Simulation summary

crystal	space group	system	functional	remark	total magnetic moment per atom [μB per atom]	observed
tetragonal FeCo2Mn	P4mm	-	r2SCAN	-	2.4	-
orthorhombic MgCo3Ni3Sn6	Cmm2	(001) biaxial strain, ε = +1.6%	PBEsol	-	0.1	-
monoclinic CoFe	C2/m	-	PBE	-	2.2	CoFe (CsCl type (B2), Pm-3m): saturation moment per atom = 2.35 μB (atomically ordered)
tetragonal Fe4RhCo3	P4/mmm	(001) biaxial strain, ε = -3.6%	r2SCAN	-	2.3	-
hexagonal ordered Ta0.5Nb0.5Co2	P-6m2	(0001) biaxial strain, ε = +2%	PBEsol	-	0.3	-
tetragonal Ba2FeTaO6	P4/mmm	-	revTPSS	not the ground state	0.4	-
Ti8BiO7	Cmmm	+2.4% biaxial strain in the (001) plane, other dimensions held	PBE	-	0.1	-
hexagonal Mn3Sn	P6_3/mmc	-	LAK	-	2.3	-
hexagonal W3VS4Se4	P-6m2	-	PBEsol	-	0.0	-
cubic NiO	F-43m	at the lattice parameters of ZnO	PBEsol	-	1.0	-
Cr2IBr5	-	sheet, +1% biaxial strain in its plane	PBEsol	-	0.8	-
rhombohedral V2PdNiSi2	R3m	-	PBEsol	-	0.2	-